Calculated properties

Task: estimate the ωB97M-V/SMD//B3LYP-D4 with no outer waters result for aqueous [SnF(OH)5]²⁻ (octahedral, singlet).
Answer: E_HOMO -10.017 eV, LUMO level (possibly a diffuse orbital) 0.597 eV, ΔG_solv (implicit solvent) -916.9 kJ mol⁻¹ and dipole moment (origin at the center of mass) 4.39 D

Task: estimate the r2SCAN result for an O atom (bonded to 3 In and 1 Zn; 3.16 Å from the defect) at interstitial H (charge -1; as a hydroxyl; nearest metals In at 2.6 Å, Zn at 2.6 Å, In at 2.7 Å, Zn at 2.7 Å and In at 2.8 Å) in amorphous multicomponent oxide with In, Ga and Zn cations in a mole ratio of 5:1:6 (remark: such values missed their lab check; a learned potential made the glass; the structure isn't a minimum in HSE06; it may ionize in a larger cell; metals trap two of the electrons, and in HSE06 such forms are almost never as stable as charge +1; the sign means little, as η is near 1).
Answer: ¹⁷O quadrupolar coupling constant C_Q -1.71 MHz and quadrupolar asymmetry parameter ηQ 0.96

Q: What does rev-vdW-DF2 give for the band of the Ge-H stretch of GeH bonded to two Si (one mode per cell) at the reacting site after the step H* + H* → H2(g) (with both atoms from the first of two neighbouring top atoms that aren't dimerised (SiH-H and GeH-H); each site atom also has an outer H) on (2×1) phase of H-covered Si(001) (supercell cross-section 2.4 nm²) (remark: the product may have lower forms)?
A: The average length of the stretching bonds is 1.557 Å.

Q: What does r2SCAN give for an H atom (neighbours Ga at 1.57 Å (which has 3 O), In at 2.38 Å (5 O); nearest O at 2.50 and 2.77 Å) at an O vacancy holding two H (charge +2; as one H on metal and a hydroxyl; the missing O was bonded to 3 In and 1 Ga; nearest metals Ga at 1.8 Å, In at 2.3 Å, In at 2.5 Å, In at 2.5 Å and Ga at 3.6 Å) in amorphous In-Ga-Zn oxide (In:Ga:Zn = 2:1:2) (remark: such values missed their lab check, which had only other elements; a learned potential made the glass)?
A: The ²H quadrupole coupling C_Q (eQV_zz/h) is 0.073 MHz and the quadrupolar asymmetry parameter ηQ is 0.03.

Task: estimate the ωB97M-V/C-PCM//B3LYP-D4 result for the H2SO4-facilitated splitting of the Si–N linkage of Si(NHSiH3)2(OH)-NHSiH3 (a molecular model of silicon nitride) by water in aqueous media (3 more waters included explicitly, 1 mol dm⁻³ etchant with its components already associated, proceeds associatively) (remark: this method missed its lab check).
Answer: ΔG(separated reactants → reactant complex) at 25 °C 20.3 kJ mol⁻¹, activation free energy from the separated reactants to the first transition state (Si–O bond formation) at 25 °C 24.9 kJ mol⁻¹, free-energy difference at 25 °C (first intermediate, an adduct, minus separated reactants) 22.0 kJ mol⁻¹, relative Gibbs energy of TS2 (hydrogen transfer, 25 °C, separated reactants as zero) 26.6 kJ mol⁻¹, Gibbs free energy change from the separated reactants to the second intermediate, an adduct, at 25 °C 24.5 kJ mol⁻¹ and free energy at 25 °C of the third activated complex (2 hydrogen transfers) with the separated reactants taken as zero 33.5 kJ mol⁻¹

Q: What does LAK on r2SCAN geometries give for an O atom (bonded to 1 In, 1 Ga and 1 Zn; 3.44 Å from the defect) at an O vacancy holding one H (charge -1; as H on metal; the missing O was bonded to 1 In and 2 Ga; nearest metals Ga at 1.5 Å, In at 1.6 Å, Ga at 2.3 Å, Ga at 3.3 Å and Zn at 3.6 Å) in amorphous In-Ga-Zn oxide (In:Ga:Zn = 1:4:1) (remark: such values missed their lab check; a learned potential made the glass; metals trap two of the electrons, and in HSE06 such forms are almost never as stable as charge +1)?
A: The ¹⁷O quadrupolar coupling constant C_Q is 3.78 MHz.

Task: estimate the r2SCAN+rVV10//rev-vdW-DF2 result for SiCl3OCH3(ads) → CH3O(ads) + SiCl3(ads) on NbSi2(10-12) with Si termination (remark: not checked against measurements).
Answer: energy of reaction with all species adsorbed separately -0.80 eV

Q: What does transition-state theory on rev-vdW-DF2//r2SCAN+rVV10 give for the reaction Ru(tmm)(CO)3 → Ru(tmm)(CO)3* (between the inhibitors; Ru(tmm)(CO)3 = tricarbonyl(trimethylenemethane)ruthenium) at a full inhibitor layer of acetylacetone (enol) (bound by Hacac → C5H7O2* + ½ H2; 2.5 per nm²), less one molecule per cell, on bare Ru(0001) (1.57 nm² cell, gas at 10 Pa) (remark: not checked against measurements; from a constrained structure, not a true saddle; the top may be a constrained point on the way into the layer; with estimated vibrations)?
A: The common logarithm of the forward reaction rate coefficient (per second, from the adsorbed state) at 250 °C is 10.6.

Task: estimate the DD-PBE0 on HSE06 geometries result for the H-O pair (H(i)–O(N)) in wurtzite aluminum nitride (space group P63mc, hexagonal) (charge +1, spin 1/2, about Cs symmetry, nucleus: Al with 4 N at 1.88 to 1.90 Å, 4.01 Å from the atom with the most spin) (remark: this charge is never the stable one; the isotropic part lacks core polarization).
Answer: isotropic hyperfine parameter a for ²⁷Al 20.9 MHz and ²⁷Al dipolar hyperfine coupling b (A∥ = a_iso + 2b) 2.17 MHz

Q: What does r2SCAN+rVV10 on rev-vdW-DF2 geometries give for an ordered monolayer of the phosphonic acid C6H7O3P (R-PO(OH)2 → RPO3H* + ½ H2, R = phenyl) on clean Ta(110) (2-molecule cell, 5.21 molecules/nm²) (remark: not checked against measurements)?
A: The work function of the bare surface is 5.02 eV.

Q: What does ωB97M-V/SMD//B3LYP-D4 give for the H2SO4-facilitated splitting of the Si–N linkage of Si(NH2)2(OH)-NHSiH3 (a molecular model of silicon nitride) by water in aqueous media (3 more waters included explicitly, 1 mol dm⁻³ etchant with its components already associated, proceeds associatively) (remark: this method missed its lab check; the change with temperature is unreliable; probably overstates the barrier, as another protonated group would leave first; ωB97M-V's Si-N barriers are far below those from measured etch rates)?
A: The Δ‡G at 80 °C (greatest increase from the reactants or any preceding local minimum) is 41.9 kJ mol⁻¹, the base-10 logarithm of the per-bond Eyring rate in s⁻¹ at 80 °C and a pre-associated etchant concentration of 1 mol L⁻¹ is 6.7, the Δ‡G at 160 °C (greatest increase from the reactants or any preceding local minimum) is 41.6 kJ mol⁻¹ and the base-10 logarithm of the per-bond Eyring rate in s⁻¹ at 160 °C and a pre-associated etchant concentration of 1 mol L⁻¹ is 7.9.

Q: What does r2SCAN+rVV10 give for the reaction [C4H9S]* + Hf(NMe2)4 → NMe2* + [C4H9S]Hf(NMe2)3* (Hf(NMe2)4 = tetrakis(dimethylamido)hafnium) at a full inhibitor layer of diethyl sulfide (bound by Et2S → C4H9S* + ½ H2; 2.7 per nm²), less one molecule per cell, on clean Cu(111) (simulation cell cross-section 1.48 nm²) (remark: not checked against measurements)?
A: The apparent activation energy relative to the separated reactants is 0.56 eV, the activation barrier from the adsorbed state is 1.60 eV and the reaction energy with the products still adsorbed, referenced to the separated reactants is 0.21 eV.

Q: What does rev-vdW-DF2 give for substitutional Ga on one Al site 2.8 Å below the Al-terminated RuAl(100) surface (remark: this method missed its lab check on pure metals)?
A: The substitution energy of Ga for Al (Ga referenced to gas-phase GaH3 minus 3/2 H2, Al to solid Al) is -0.77 eV and the energy of segregation from the corresponding site 5.8 Å deep to this site (negative if favorable) is 0.00 eV.

Q: What does PBE0-D3(BJ)//ωB97X-D3(BJ) give for the Ag(PH3) + Cl⁺ + 2e⁻ channel in the electron ionization of gas-phase AgCl(PH3) (remark: not checked against measurements)?
A: The thermochemical reaction threshold ΔE(0 K) is 17.23 eV.

Task: estimate the BEEF-vdW on rescaled rev-vdW-DF2 geometries result for near-surface diffusion of N deeper into Al/Ir-terminated IrAl(110) (nitrogen at 2.0 atoms per nm², moving from its lowest energy minimum at depths up to 2.15 Å to its lowest at depths of 2.15 to 4.3 Å) (remark: not checked against measurements).
Answer: overall barrier height excluding zero-point energy 1.09 eV

Q: What does harmonic transition-state theory on RPBE//rev-vdW-DF2 give for the reaction CH3NC(CH3)(O)NCH3* + O* → CH3NC(CH3)(O)NCH2* + OH* on the Co(0001) surface?
A: The log10 of the forward rate coefficient in s⁻¹ per surface site at 200 °C, for unit coverages of the reactants is 0.0, the log10 of the forward rate coefficient in s⁻¹ per surface site at 300 °C, for unit coverages of the reactants is 2.3, the log10 of the forward rate coefficient in s⁻¹ per surface site at 400 °C, for unit coverages of the reactants is 3.9 and the log10 of the reverse rate constant in s⁻¹ at 300 °C, per site at unit coverages is 3.8.

Q: What does ωB97M-V//ωB97X-D3(BJ) give for gaseous Si(SiCl3)Cl2 (name: dichloro(trichlorosilyl)silicon)?
A: The first adiabatic ionization energy is 7.45 eV.

Q: What does HSE06 give for an O vacancy with added N near the interface of amorphous Al2O3 on amorphous In3GaZn2O8 (0.4 Å into the amorphous Al2O3 from interface 2) (remark: one site in one model)?
A: The M_tot (spin) for charge state +2 is 1 Bohr magnetons, the nearest-neighbor distance of the N atom, to O, charge state +2 is 1.338 Å, the intrinsic atomic orbital charge, N atom, q = +2 is -0.32 e and the largest atomic Hirshfeld spin population, on N, charge state +2 is 0.64 Bohr magnetons.

Task: estimate the LDA on r2SCAN+rVV10 geometries result for a free-standing (-111) film of 6 cation layers cut from monoclinic (P21/c) Hf0.5Zr0.5O2 (Hf and Zr in alternate planes, bare, doped with 2 Gd for Hf and 1 O vacancy per 44 Å² cell, dopants in the outermost cation layer) (remark: not checked against measurements).
Answer: solution energy relative to bixbyite Gd2O3 and monoclinic HfO2 -0.472 eV per Gd and change in the vacuum level difference across the slab relative to the undoped slab (surface closer to the dopants minus surface farther away) -1.11 eV

Task: estimate the r2SCAN+rVV10 result for wurtzite Al0.67Sc0.33N with 16.7% La on the cation sublattice ((0001) thin film under -3% biaxial strain, one quasirandom Al24Sc16La8N48 supercell) (remark: not checked against measurements).
Answer: longitudinal bulk acoustic wave velocity along the c axis, open circuit 7.62 km s⁻¹

Q: What does r2SCAN-D4//ωB97X-D3(BJ) give for the gas-phase ion-pair formation e⁻ + PGMEA → CH3OCH2CH(CH3)OCO⁺ (as loosely held pieces) + CH3⁻ + e⁻ (parent molecule: 1-methoxy-2-propyl acetate) (remark: not checked against measurements)?
A: The thermochemical reaction threshold ΔE(0 K) is 9.78 eV.

Task: estimate the RPBE on rescaled rev-vdW-DF2 geometries result for hafnium substituted for one silicon atom 1.4 Å beneath the silicon-terminated (011) surface of RhSi with the MnP-type structure (lattice parameters b < a < c) (remark: the same calculation in rev-vdW-DF2 missed its lab check on pure metals; a whole plane shifted sideways, so it may depend on the slab's size).
Answer: energy to replace one silicon atom with hafnium using the elemental solids as reservoirs 1.05 eV

Q: What does RPBE//r2SCAN+rVV10 give for the reaction AlH3* → Al vacancy + AlH3(g) at a top Al atom (originally bonded to 5 F) on α-AlF3(11-20) (1.39 nm² cell) (remark: not checked against measurements; a state may be metastable)?
A: The E_des of the etch product is 1.81 eV.

Task: estimate the HSE06 on r2SCAN geometries result for interstitial Na in Si-rich a-SiN:H (13 at.% H) (energetically preferred site of each cell, arithmetic mean over cells) (remark: not checked against measurements; the glass is a bond-switching model; charge or spin leaves the guest in some cells).
Answer: donor level (1+/0) above Ev 2.43 eV